First-principles data

ZrCu9In2 [R-3m] by r²SCAN → width of hyperbolic range 0.00 eV, mean interband ε2 from 800 to 2500 nm 60
La2Zn2Al [Cmmm] by r²SCAN → width of hyperbolic range 0.00 eV, mean interband ε2 from 800 to 2500 nm 34
Ca3Ni4As4 [Immm] by r²SCAN → width of hyperbolic range 0.00 eV, mean interband ε2 from 800 to 2500 nm 20
IrPdSn2 [Pmc2_1] by r²SCAN → width of hyperbolic range 0.00 eV, mean interband ε2 from 800 to 2500 nm 39
MgZnAl2 [I-4m2] by r²SCAN → width of hyperbolic range 0.00 eV, mean interband ε2 from 800 to 2500 nm 54
CoRu3 [P-6m2] by r²SCAN → width of hyperbolic range 0.00 eV, mean interband ε2 from 800 to 2500 nm 58
CuZn [Pnma] by r²SCAN → width of hyperbolic range 0.00 eV, mean interband ε2 from 800 to 2500 nm 22
Sr2Pd2In [C2/c] by r²SCAN → width of hyperbolic range 0.00 eV, mean interband ε2 from 800 to 2500 nm 39
SrAg3In3 [Pmmn] by r²SCAN → width of hyperbolic range 0.00 eV, mean interband ε2 from 800 to 2500 nm 52
CaGa [I4/mmm] by r²SCAN → width of hyperbolic range 0.00 eV, mean interband ε2 from 800 to 2500 nm 25
Sr2Pt4Ga3As [P-4m2] by r²SCAN → width of hyperbolic range 0.00 eV, mean interband ε2 from 800 to 2500 nm 37
Sc3Pd4In4 [Immm] by r²SCAN → width of hyperbolic range 0.00 eV, mean interband ε2 from 800 to 2500 nm 53
Y3Mg3CuAg2 [P-62m] by r²SCAN → width of hyperbolic range 0.00 eV, mean interband ε2 from 800 to 2500 nm 37
Ba2Zn3In5 [P-4m2] by r²SCAN → width of hyperbolic range 0.00 eV, mean interband ε2 from 800 to 2500 nm 28
Y12Cu5Al [Immm] by r²SCAN → width of hyperbolic range 0.00 eV, mean interband ε2 from 800 to 2500 nm 42
Ca2Pt3Ga4Si [P-4m2] by r²SCAN → width of hyperbolic range 0.00 eV, mean interband ε2 from 800 to 2500 nm 38